DFT results

Q: What does derived from AMSET without the carriers' screening of phonons (r2SCAN's bands fitted to HSE06's, with spin-orbit coupling), and from the phonons' Boltzmann equation (r2SCAN) give for GeLi2Se3 [Cmc2_1]?
A: The ZT_max (n-type, T = 600 K, κph scaled from 300 K) is 0.232.

Task: estimate the derived from AMSET without the carriers' screening of phonons (r2SCAN's bands fitted to HSE06's, with spin-orbit coupling), and from the phonons' Boltzmann equation (r2SCAN) result for AgCd2GaS4 [Pmn21].
Answer: ZT_max (n-type, T = 600 K, κph scaled from 300 K) 0.204

Task: estimate the derived from AMSET without the carriers' screening of phonons (r2SCAN's bands fitted to HSE06's, with spin-orbit coupling), and from the phonons' Boltzmann equation (r2SCAN+rVV10) result for ordered Mg0.2Zn0.8Te [I-4] (temperature: 600, bands: hse06, carriers: electrons, doping: 19).
Answer: ZT_max (n-type, T = 600 K, κph scaled from 300 K) 0.0476

Q: What does derived from AMSET without the carriers' screening of phonons (r2SCAN's bands fitted to HSE06's, with spin-orbit coupling), and from the phonons' Boltzmann equation (r2SCAN+rVV10) give for the magnesium cadmium zinc sulfide Mg2CdZn2S5 [I-4m2]?
A: The ZT_max (n-type, T = 600 K, κph scaled from 300 K) is 0.041.